According to r²SCAN+rVV10, BaRhAuSb2 in No. 129 has a plasma frequency of 4.59 eV, a rms Fermi velocity of 6.90 ×10⁵ m/s, a resistivity times mean free path of 16.9 ×10⁻¹⁶ Ω m², a lowest plasma frequency of 3.48 eV, a highest plasma frequency of 5.06 eV and a resistivity times mean free path along best axis of 14.2 ×10⁻¹⁶ Ω m².

At the r²SCAN+rVV10 level, YSeI in No. 59 shows a field gradient Vzz (Y) of -0.75 ×10²¹ V/m², a field gradient's asymmetry (Y) of 0.47, a field gradient Vzz (Se) of 1.64 ×10²¹ V/m², a field gradient's asymmetry (Se) of 0.31, a field gradient Vzz (I) of -13.4 ×10²¹ V/m² and a field gradient's asymmetry (I) of 0.17.